| compound | symmetry | case | theory | ΔE relative to the R3m ordered structure (40% unlike pairs) [meV atom⁻¹] |
|---|---|---|---|---|
| ordered Mg0.4Cd0.2Zn0.4O | R3m | R3m ordering, 20% unlike pairs | SevenNet-l3i5 (machine-learned potential) | -1.580 |